compound	symmetry	method	volume [Å³/atom]
BaMg$_{2}$P$_{2}$	P$\bar{3}$m1	DFT (r2SCAN)	25.1